In2Al2N3P (Pm), neutral N vacancy (site 1 of 3), 32-atom cell, from the pure elements by vdW-DF (remark: doubtful: it includes the strain energy of another functional's geometry) → defect formation energy 0.83 eV